Simulation summary

La2Ni15Rh2 [R-3m, rhombohedral]
functional: r2SCAN meta-GGA
electrons per atom (filled shells, Rh 4d): 8.3
band centre from the Fermi level (filled shells, Rh 4d): -2.97 eV

ScAu2Zn2Ga2 [R-3m, rhombohedral]
functional: r2SCAN meta-GGA
electrons per atom (filled shells, Ga 4s): 1.4
band centre from the Fermi level (filled shells, Ga 4s): -6.86 eV
electrons per atom (filled shells, Ga 4p): 2.7
band centre from the Fermi level (filled shells, Ga 4p): -3.51 eV